1. Fe_Ga with added H near the a-SiO₂/a-InGaZnO₄ interface, 2.6 Å into the a-InGaZnO₄ from interface 1: r2SCAN meta-GGA (remark: one site in one model; not checked against measurements) EB, positive when bound, relative to interstitial H 6.0 Å deep in amorphous InGaZnO₄, EF at the centre of the amorphous InGaZnO₄ gap 0.06 eV, hydrogen binding energy with respect to interstitial H 6.0 Å into amorphous InGaZnO₄ (positive = bound), Fermi level at the conduction-band minimum of amorphous InGaZnO₄ 0.06 eV